Calculated properties

ωB97X-D3(BJ) run on gaseous GeH3I⁻, doublet, anion of: iodogermane finished: ∠(H–Ge–I)_max = 145 degrees